compound; symmetry; system; theory; remark; result
SnIn2Na2O6; C2/m; element: Na, temperature: 600, vacancies: 2; PET-MAD, by classical dynamics; -; "log₁₀ of the sodium self-diffusion coefficient (or its upper limit) from molecular dynamics with a universal machine-learning potential at 600 K with 2% of Na sites vacant -6.52 cm²/s; log₁₀ Na-ion conductivity (or upper bound) at 600 K with 2% Na vacancies from MD with a universal interatomic potential -1.67 S/cm; Ea for Na diffusion (2% Na-site vacancies, uMLIP-MD) 0.39 eV"
HgNaKO2; P4/nmm; element: Na, temperature: 600, vacancies: 2; PET-MAD, by classical dynamics; -; "log₁₀ of the sodium self-diffusion coefficient (or its upper limit) from molecular dynamics with a universal machine-learning potential at 600 K with 2% of Na sites vacant -6.75 cm²/s; log₁₀ Na-ion conductivity (or upper bound) at 600 K with 2% Na vacancies from MD with a universal interatomic potential -2.26 S/cm; Ea for Na diffusion (2% Na-site vacancies, uMLIP-MD) 0.22 eV"
WNa3O4I; P6_3mc; element: Na, temperature: 600, vacancies: 2; PET-MAD, by classical dynamics; an upper limit; "log₁₀ of the sodium self-diffusion coefficient (or its upper limit) from molecular dynamics with a universal machine-learning potential at 600 K with 2% of Na sites vacant -6.68 cm²/s; log₁₀ Na-ion conductivity (or upper bound) at 600 K with 2% Na vacancies from MD with a universal interatomic potential -2.01 S/cm"